Computed values

Compound & Space group & Functional & Cell parameter a [Å] & Density [g/cm^3] & Average nearest-neighbor distance ⟨d$_{NN}$⟩ [Å] \\
\hline
ZrRhCuSn & F-43m & DFT (r2SCAN) & 6.445 & 9.338 & 2.791 \\